Calculated properties

At the PET-MAD-S 1.6 (machine-learned potential) level, La6Ag5Al (space group Cmmm) (remark: without LO-TO splitting) shows an ω_max(Γ) of 204 cm⁻¹. At the MGGAC level, a neutral Hf-on-Mo antisite in Hf4MoPd3 (space group P4/mmm, tetragonal) (32-atom cell) shows an average DOS within approximately ±0.4 eV of the Fermi level of 0.852 states/eV per atom.